Simulation summary

r²SCAN predicts that C on O's site next to interstitial H in HfZrO4 (space group Pc) (polar orthorhombic phase, Hf and Zr in alternate (001) planes, charge +1, on the O site with 2 Zr at 2.04 to 2.16 Å and 1 Hf at 2.13 Å) (remark: such values missed their lab check, which had only other elements) has an initial-state Zr 3d core-level shift ΔEB with respect to the perfect crystal for the atom at 2.3 Å from the defect centre of -0.64 eV, an initial-state Hf 4f core-level shift ΔEB with respect to the perfect crystal for the atom at 2.4 Å from the defect centre of -0.39 eV, an initial-state Zr 3d core-level shift ΔEB with respect to the perfect crystal for the atom at 2.8 Å from the defect centre of 0.23 eV, an initial-state Zr 3d core-level shift ΔEB with respect to the perfect crystal for the atom at 2.9 Å from the defect centre of 0.32 eV, an initial-state Hf 4f core-level shift ΔEB with respect to the perfect crystal for the atom at 3.0 Å from the defect centre of 0.18 eV and an initial-state Zr 3d core-level shift ΔEB with respect to the perfect crystal for the atom at 3.1 Å from the defect centre of 0.18 eV.